First-principles data

Task: estimate the r²SCAN+U result for CrZrTaO6 (#102) (remark: without LO-TO splitting).
Answer: highest phonon wavenumber at q = 0 (without LO–TO splitting) 830 cm⁻¹

Q: What does r²SCAN give for AuCrSe4 (#10) (at 600 K)?
A: The wavenumber below which modes carry 50% of the heat in a polycrystal with 100 nm grains is 60 cm⁻¹ and the wavenumber below which modes carry 90% of the heat in a polycrystal with 100 nm grains is 104 cm⁻¹.